According to r²SCAN+U+rVV10, TlGe2VBr8 (space group P-3, no. 147) has an effective mass of electrons of 46.00 m_0.